DFT results

- thermal Rh ALD on Rh(211) (Rh(acac)3 + SiH4), doses: 10 Pa for 2 s then 100 Pa for 10 s, with 5 s purges, acac: acetylacetonate: a mean-field microkinetic model on r2SCAN+rVV10//rev-vdW-DF2 (worse than guessing on published processes) (remark: this model missed its lab check; every site acts as a step edge in the model; the model has no sink for the precursor's carbon, so any that stays limits growth; saturation is unsure, as dense layers rebuild the surface; the slab's lower magnetic state isn't used; no growth of Rh, with solid Si favoured; that may be false, as this functional puts deposition too far uphill; not yet steady) net Rh deposition per ALD cycle at 100 °C 0.00 atoms/nm²
- thermal ALD of RhSi on Si-terminated MnP-type RhSi(011) (axes b < a < c) from [RhCl(PF3)2]2, then SiH4, then H2, doses: 10 Pa for 2 s then 100 Pa for 10 s then 100 Pa for 10 s, with 5 s purges: a mean-field microkinetic model on r2SCAN+rVV10//rev-vdW-DF2 (worse than guessing on published processes) (remark: this model missed its lab check; growth from the precursor alone may be false; some by-products' volatility is assumed; saturation is unsure, as dense layers rebuild the surface; self-limited growth; the amount may depend on the film's assumed reach) net Rh deposition per ALD cycle at 400 °C 28 atoms/nm², net Si deposition per ALD cycle at 400 °C 38 atoms/nm²